{"formula": "BiTaO5", "sg": "C2/c", "xc": "TM", "formation energy from the elements [eV per atom]": -1.68}
{"formula": "BiMgSrH", "sg": "P4/nmm", "xc": "SevenNet-l3i5 (machine-learned potential)", "formation energy from the elements [eV per atom]": -0.57}